First-principles data

an isolated pair of neutral Mn and Mo atoms, lowest electronic state found, classical scattering by the repulsive part of the potential, by centre-of-mass energy
functional: scalar-relativistic r2SCAN
remark: not checked against measurements
transport cross section at 100 eV: 3.51 Å²
transport cross section at 300 eV: 2.31 Å²
transport cross section at 1000 eV: 1.35 Å²
transport cross section at 3000 eV: 0.704 Å²

amorphous In2O3, In atom (bonded to 6 O; 3.26 Å from the defect) at interstitial H (charge -1; as H on metal; nearest metals In at 1.8 Å, In at 2.0 Å, In at 2.5 Å, In at 3.3 Å and In at 3.7 Å)
functional: DFT-r2SCAN
remark: not checked against measurements; a learned potential made the glass; usually not the lowest form at this charge; without the cell's charged background, about 0.2 eV higher per unit of positive charge; with the core hole its sign may differ
In 1s binding energy shift in the initial-state approximation, relative to the In mean in the pristine film: -0.45 eV
initial-state In 1s core-level shift (CLS) from the same atom's binding energy in the pristine structure: -0.04 eV